DFT results

InAlTe2 (R-3m)
functional: LDA (VWN)
density of states within about 0.2 eV of the Fermi energy: 0.282 states/eV per atom
average Fermi velocity: 6.842 10⁵ m/s

GaAl5As6 (P3m1)
functional: r²SCAN
mean atomic volume: 22.9 Å3/atom

PtAg5 (P-62m)
functional: r²SCAN
density of states within about 0.2 eV of the Fermi energy: 0.290 states/eV per atom
ħω_p (directional average): 6.936 eV
basal-plane Drude plasma energy ħω_p: 7.022 eV
intraband plasma frequency ω_p (E ∥ c): 6.761 eV
product of resistivity and electron mean free path, averaged over directions: 10.97 10⁻¹⁶ Ω m²
bulk resistivity × MFP, basal plane: 10.79 10⁻¹⁶ Ω m²

NiPt2Co (P4/mmm)
functional: vdW-DF2
density of states within about 0.4 eV of the Fermi energy: 1.318 states/eV per atom
spin polarization near the Fermi level: -59.13 %
highest spin moment of any atom: 1.886 μB

Sc4As3S (Cmmm), +2% biaxial strain in the (001) plane
functional: LDA
mean atomic volume: 19.2 Å3/atom

AgTaO3 (R-3)
functional: HSE
calculated E_g^dir: 3.995 eV

Ti3Si4C7 (R3m)
functional: BEEF-vdW
bulk elastic modulus: 182 GPa

Cs2RbTlCl4 (I4/mmm)
functional: r2SCAN+D3(BJ)-ATM
m_e*: 0.74 m₀